Computed values

In2Al4N3P3 (P1) was studied in r²SCAN, where its density of states within about 0.4 eV of the Fermi level equals 0.083 states/eV per atom. V3GaC2 (P63/mmc) was studied in GGA-PBEsol, where its density of states within about 0.4 eV of the Fermi level equals 0.531 states/eV per atom. Within LDA, Co8Ge (I4/mmm) is found to have a density of states within about 0.4 eV of the Fermi level of 1.224 states/eV per atom, a spin polarisation near the Fermi level of -44.16 % and a largest spin moment on one atom of 1.399 μB. A neutral Mg-on-Sr antisite in BaSrMgTaO6 (F-43m) (40-atom cell) was studied in TM, where its density of states within about 0.4 eV of the Fermi level equals 0.694 states/eV per atom. CoNi3 (R-3m) was studied in HSE (remark: doubtful: the cell isn't fully relaxed), where its density of states within about 0.4 eV of the Fermi level equals 0.450 states/eV per atom, its spin polarisation near the Fermi level equals -48.47 % and its largest spin moment on one atom equals 2.300 μB. In the lab, CoNi3 (Fm-3m) shows an ordered moment of 1.9 μB (for Co, neutron diffraction). The neutral point defect Vac_Cu (site 3 of 4) in Au3Cu8 (C2/m) (33-atom cell) was studied in GGA-PBEsol, where its density of states within about 0.4 eV of the Fermi level equals 0.311 states/eV per atom. Within r2SCAN+SOC, the point defect Pb_Zr (next to 6 C) in Zr8In2C3N3 (P-3m1) (1 in 24) is found to have a density of states within about 0.4 eV of the Fermi level of 0.306 states/eV per atom. Within r2SCAN+rVV10, a neutral Ni vacancy (site 3 of 3) in PdNi3Se6 (R3) (30-atom cell) is found to have a density of states within about 0.4 eV of the Fermi level of 0.555 states/eV per atom. Within HSE, Zr substituting for Hf (site 2 of 2) in Hf3TiN4 (Cmmm) (8.33% Zr) is found to have a density of states within about 0.4 eV of the Fermi level of 0.287 states/eV per atom. The neutral point defect Vac_La (13-fold site) in CaLa2Zn (P4mm) (32-atom cell) was studied in r2SCAN+D3(BJ)-ATM+SOC, where its density of states within about 0.4 eV of the Fermi level equals 1.092 states/eV per atom. Mo2RuNi (P4/mmm) was studied in HSE, where its density of states within about 0.4 eV of the Fermi level equals 0.472 states/eV per atom. The neutral point defect Ga_V in VRh2Ga (I4/mmm) (32-atom cell) was studied in r²SCAN, where its density of states within about 0.4 eV of the Fermi level equals 0.600 states/eV per atom, its spin polarisation near the Fermi level equals 44.94 %, its net spin moment of the cell equals 5.889 μB and its largest spin moment on one atom equals 0.912 μB. The point defect Nb_Ta in Ti3Ta2C4 (C2/m) (1 in 6) was studied in r2SCAN+SOC, where its density of states within about 0.4 eV of the Fermi level equals 0.314 states/eV per atom. Within GGA-PBEsol, the neutral point defect Sc_Ag in ScPtAg (P4/nmm) (24-atom cell) is found to have a density of states within about 0.4 eV of the Fermi level of 0.555 states/eV per atom. Within vdW-DF2, the point defect Sc_Zr in CaY2ZrP4 (P2/m) (1 in 4) is found to have a density of states within about 0.4 eV of the Fermi level of 0.214 states/eV per atom. Within BEEF-vdW, the point defect S_C in UB2C (R-3m) (1 in 6) is found to have a density of states within about 0.4 eV of the Fermi level of 0.927 states/eV per atom, a spin polarisation near the Fermi level of 40.94 %, a net spin moment of the cell of 10.14 μB and a largest spin moment on one atom of 1.888 μB. Within GGA-PBEsol, Nb2N3 (Pnma) is found to have a density of states within about 0.4 eV of the Fermi level of 0.280 states/eV per atom. Within HSE, the point defect W_Pt in Cr3Si-type V3Pt (1 in 8) is found to have a density of states within about 0.4 eV of the Fermi level of 0.648 states/eV per atom. Within TASK, the point defect Ta_Ti in ScHfTi2Sb2 (I4mm) (1 in 10) is found to have a density of states within about 0.4 eV of the Fermi level of 0.673 states/eV per atom. Within vdW-DF-cx, the neutral point defect Rh_Zn (next to 12 Zn) in RhZn7 (Fm-3m) (32-atom cell) is found to have a density of states within about 0.4 eV of the Fermi level of 0.363 states/eV per atom. The point defect Sb_Sn (site 1 of 3) in ordered Sn1.5Ge3.5C (Cm) (1 in 9) was studied in LDA, where its density of states within about 0.4 eV of the Fermi level equals 0.194 states/eV per atom. Within PBEsol+D3+SOC, the point defect Cd_Cu (site 1 of 2) in Cu3AsSe4 (I-42m) (16.7% Cd) (remark: doubtful: the average over energy may be far from the value at the Fermi level itself, and can even change the other way) is found to have a density of states within about 0.4 eV of the Fermi level of 0.359 states/eV per atom. The point defect Cd_Ag in CaMgAgGa (F-43m) (1 in 8) was studied in r2SCAN+SOC, where its density of states within about 0.4 eV of the Fermi level equals 0.383 states/eV per atom. Within HSE, a neutral O interstitial in Co5Ge (Cmmm) (36-atom cell) (remark: doubtful: the cells may be in different spin or electronic states, so their differences needn't come from the stated change) is found to have a density of states within about 0.4 eV of the Fermi level of 0.253 states/eV per atom, a spin polarisation near the Fermi level of -16.39 %, a net spin moment of the cell of 52.4 μB and a largest spin moment on one atom of 2.150 μB.